Computed values

rev-vdW-DF2 run on H₂O adsorbed on Ir(211) already carrying 12.8 F adatoms per square nanometre, supercell area of 1.09 nm² (remark: the layer rearranges into a higher form than its reference, and a lower one may exist) finished: shortest bond from adsorbate O to surface Ir = 2.12 Å, longest O-H bond length within the adsorbate = 1.01 Å